Computed values

With binary-encounter-Bethe (BEB) theory on G0W0 levels//ωB97X-D3(BJ), we obtain for gaseous Zr(OH) (name: hydroxozirconium) (remark: not checked against measurements) a maximum total electron-impact ionization cross section of 9.22 Å² and a position of the maximum in the electron ionisation cross-section of 52 eV.
Calculations on Y_Ta substitutional defect in amorphous Ta₅₀N₃₂O₁₈ (sample mean, one value per site) with DFT-r2SCAN (remark: not checked against measurements; a learned potential made the glass; sites were chosen for an easy hop of the host's atom) yield a hopping barrier to a neighbouring vacant Ta site of 0.48 eV.
Calculations on Si–O hydrolysis assisted by H₃PO₄(aq) in borosilicate glass modeled as the Si(OH)₃–OB(OH)₂ cluster (3 additional explicit water molecules, 1 M etchant, associative mechanism) with ωB97M-V/SMD//B3LYP-D4 (remark: this method missed its lab check) yield a relative free energy of the product complex (PC) at 25 °C, with the sum of the isolated reactants set to zero of 19.5 kJ/mol.
With RPBE on rescaled r2SCAN geometries, we obtain for the substitutional Co-Mn pair (both on Cu sites) in Cu in Fm-3m, no. 225 (108-site supercell, 4.38 Å apart on lattice sites 4.37 Å apart, 2 shared host neighbours, parallel moments) (remark: the same calculation in r2SCAN missed its lab check on indium's pairs in Cu and Ag) a binding energy (positive for attraction) of 0.043 eV.
With a mean-field microkinetic model on optB88-vdW//rev-vdW-DF2 (worse than guessing on published processes), we obtain for thermal atomic layer deposition of CoSi₂ from Co(CH₂CHCH₂)(CO)₃, followed by SiHCl₃ and then H₂, on the mixed Co/Si-terminated CoSi₂(110) surface (doses: 10 Pa for 2 s then 100 Pa for 10 s then 100 Pa for 10 s, with 5 s purges) (remark: this model missed its lab check; the model has no sink for the precursor's carbon, so any that stays limits growth; some by-products' volatility is assumed; no growth of CoSi2, with solid C favoured; that may be false, as this functional puts deposition too far uphill) a net growth per cycle of cobalt at a deposition temperature of 200 °C of 0.072 atoms/nm² and a net growth per cycle of silicon at a deposition temperature of 200 °C of 0.073 atoms/nm².
Calculations on antipolar orthorhombic Hf₀.₅Zr₀.₅O₂ (space group Pbca) in which lanthanum substitutes for 3.12% of the cations and hydrogen for 1.56% of the anions (fully relaxed Zr₁₆Hf₁₅LaO₆₃H supercell, one special quasi-random structure) with DFT-PBEsol (remark: not checked against measurements) yield a smallest pseudocubic lattice constant of 5.025 Å, a second-longest pseudocubic lattice parameter of 5.077 Å and a pseudocubic long-axis length of 5.242 Å.
Calculations on Co(Me-amd)2 adsorbed on Co(0001) (Me-amd: N,N'-dimethylacetamidinate) with detailed balance with unit sticking on r2SCAN+rVV10//rev-vdW-DF2 (remark: the same calculation in rev-vdW-DF2 missed its lab check on binding energies; its magnetic state may differ from rev-vdW-DF2's; may be bound too weakly, as this method favours another spin) yield a log10 of the thermal desorption rate constant k_des in s⁻¹ at 400 °C of -1.6.
Calculations on gas-phase ligand exchange between WOF₄ and SiH₃N(CH₃)₂ to form WO(N(CH₃)₂)F₃ and SiH₃F with transition-state theory with Eckart tunneling on PBE0-D3(BJ)//ωB97X-D3(BJ) (ωB97X-V for some structures) (remark: not checked against measurements; overstated, as the saddle lies below the reactants) yield a log10 k at 100 °C (high-pressure limit, k in cm³ molecule⁻¹ s⁻¹) of -14.0, a log10 k at 200 °C (high-pressure limit, k in cm³ molecule⁻¹ s⁻¹) of -14.4, a log10 k at 300 °C (high-pressure limit, k in cm³ molecule⁻¹ s⁻¹) of -14.6 and a log10 k at 400 °C (high-pressure limit, k in cm³ molecule⁻¹ s⁻¹) of -14.7.
Calculations on a C atom (bonded to O and 2 C, and to C of the surface; one of 2 alike) of intact adsorbed acetylacetone (enol) on clean 4H-SiC (11-20) (surface concentration Γ = 0.93 nm⁻²) with r2SCAN+rVV10 (remark: at best metastable, as a reacted form is lower) yield a d(C–O) of 1.44 Å, a minimum C–C bond length of 1.53 Å, a maximum bond distance r_max(C–C) of 1.57 Å, a C–C bond length to the surface of 1.61 Å and a height h above the top non-H atom of the adsorbate-free slab of 1.5 Å.
With LAK on r2SCAN geometries, we obtain for an O atom (bonded to 2 Ga and 1 Zn at 1.86 to 2.01 Å) in amorphous Ga-Zn oxide (Ga:Zn = 1:1) (defect-free, quenched sample 3) (remark: such values missed their lab check; a learned potential made the glass) a ¹⁷O quadrupolar coupling constant C_Q of -4.68 MHz.
Calculations on Ni2Si in Pnma (Co2Si-type structure, axes b < a < c, in tension along [001], other stresses relaxed) with DFT-r2SCAN yield a tensile modulus at low strain of 253 GPa.
Calculations on the Si-Si bond oxidation of SiH(OSiH₃)₂-SiH₃ (cluster model of silicon's native oxide) by H₂O₂ with NH₃ in aqueous solution (3 extra waters included explicitly, relative to the preassociated etchant at 1 M, multistep oxidation path) with ωB97M-V/C-PCM//B3LYP-D4 (remark: this method missed its lab check; the change with temperature is unreliable; rough, as its top isn't a saddle) yield a log10 of the Eyring rate constant per bond (s⁻¹) at 80 °C and 1 M preassociated etchant of 1.4.
Calculations on gaseous Ir(SiCl3)Cl2 with r2SCAN-D4//ωB97X-D3(BJ) (remark: strong spin-orbit coupling is left out) yield a S–T gap (E_singlet − E_triplet) of 28.2 kJ/mol.
Calculations on [Pt(NH₃)₂(OH)₄](aq) (S = 0 state in an octahedral environment) with ωB97M-V/SMD//B3LYP-D4 with no outer waters yield a HOMO energy of -9.773 eV, a LUMO energy level (E_LUMO, potentially a diffuse state) of 0.732 eV, a continuum solvation energy of -164.8 kJ/mol and an electric dipole moment (μ) of 11.17 D.
Calculations on In substituting for Hf near the a-HfO₂/a-InGaZnO₄ interface (a-HfO₂ side, 2.1 Å from interface 1, site with 7 O nearest neighbors) with HISS (remark: one site in one model; a metastable level in HSE06; the same calculation in HSE06 missed its lab check) yield a (0/-1) charge transition level above the a-InGaZnO₄ VBM of 1.74 eV.
With DFT-r2SCAN, we obtain for an O atom (bonded to 3 In and 1 Ga; 3.33 Å from the defect) at interstitial H (charge -1; as H on metal; nearest metals In at 1.9 Å, In at 2.0 Å, In at 2.3 Å, Ga at 3.2 Å and In at 3.3 Å) in amorphous oxide of In and Ga in the atomic ratio 2:1 (remark: such values missed their lab check; a learned potential made the glass; usually not the lowest form at this charge) a ¹⁷O quadrupolar coupling constant C_Q of -2.62 MHz and a quadrupole asymmetry parameter η of 0.47.